formula  symmetry  case  functional  average distance from each atom to its closest neighbor [Å]  geometric slab thickness excluding atomic radii [Å]  separation of the closest pair of atoms [Å]
LaPt2Si2  P4/nmm  (110) surface, 4.3 Å film  r²SCAN  2.522  2.426  2.378
Mg2Ni  I4/mcm  (101)-oriented surface, 9.9 Å slab  LDA  2.489  8.535  2.349